Calculated properties

r²SCAN+rVV10 predicts that an O atom (in C5H7O2; bonded to C, and to 2 Y of the surface) of reacted acetylacetone (enol) (split into C5H7O2 (on Y) and H (on O)) on bare (111) slab of bixbyite-phase Y2O3 (coverage 0.52 per nm²) (remark: other products may be lower) has a r(O-C) of 1.28 Å, a shortest O–Y_surf bond distance of 2.52 Å, a length of the longest bond from oxygen to surface yttrium of 2.57 Å and a height relative to the topmost heavy atom of the surface before adsorption of 0.6 Å.

r²SCAN+rVV10 predicts that an O atom (in CH3O; bonded to C, and to Si of the surface) of reacted MeOH (split into CH3O (on Si) and H (on C)) on non-passivated (11-20) surface of 4H-SiC (coverage 0.93 per nm²) (remark: other products may be lower) has a r(O-C) of 1.42 Å, an O(adsorbate)-Si(surface) bond distance of 1.65 Å and a height relative to the topmost heavy atom of the surface before adsorption of 1.4 Å.

r²SCAN+rVV10 gives an O atom (in C4O4W; bonded to C, and to Co of the surface) of the adsorbed product of the step W(CO)5* → W(CO)4* + CO* (earlier: W(CO)6 dissociates at its bond to CO) on clean Co(0001) (coverage 1.19 per nm²) (remark: the product may have lower forms) a r(O-C) of 1.21 Å, an O(adsorbate)-Co(surface) bond distance of 2.13 Å and a height relative to the topmost heavy atom of the surface before adsorption of 2.1 Å.

r²SCAN+rVV10 gives an O atom (bonded to C; 5.3 Å above the adsorbate-free surface's top heavy atom) of intact adsorbed W(CO)6 on bare m-ZrO2(-111) surface (coverage 0.75 per nm²) a r(O-C) of 1.15 Å.

r²SCAN+rVV10 predicts that an O atom (bonded to C; 5.4 Å above the adsorbate-free surface's top heavy atom) of intact adsorbed W(CO)6 on bare monoclinic HfO2(-111) (coverage 0.76 per nm²) has a r(O-C) of 1.15 Å.

r²SCAN+rVV10 gives an O atom (in C5O5W; bonded to C; one of 5 alike) of reacted W(CO)6 (split into C5O5W (on Cu) and CO (on Cu)) on clean Cu(100) (coverage 0.99 per nm²) (remark: other products may be lower) a r(O-C) of 1.16 Å and a height relative to the topmost heavy atom of the surface before adsorption of 2.7 Å.

r²SCAN+rVV10 gives an O atom (bonded to C and Hf, and to Al of the surface) of intact adsorbed Hf(OtBu)4 on amorphous Al2O3 with 7.2 OH groups/nm² (coverage 0.45 per nm²) (remark: one small patch, and a learned potential made the glass; the surface is metastable, as it has a lower form; partly dissociated, with a bond stretched by over 18%; a bond of the surface opens) a r(O-C) of 1.45 Å, a r(O-Hf) of 2.33 Å, an O(adsorbate)-Al(surface) bond distance of 1.83 Å and a height relative to the topmost heavy atom of the surface before adsorption of 0.1 Å.

r²SCAN+rVV10 predicts that an O atom (in C2H3O2; bonded to C, and to La of the surface; accepting an H bond from O) of the adsorbed product of the step OH* + AcOH → OAc* + H2O on (0001)-oriented hexagonal La2O3 with a hydroxylated surface carrying 10.0 OH sites per nm² (coverage 0.83 per nm²) (remark: one of several forms of this termination; the surface is metastable, as it has a lower form; the product may have lower forms) has a r(O-C) of 1.25 Å, an O(adsorbate)-La(surface) bond distance of 2.76 Å, a length of the hydrogen bond accepted from oxygen, measured between H and the acceptor of 2.13 Å and a height relative to the topmost heavy atom of the surface before adsorption of 1.0 Å.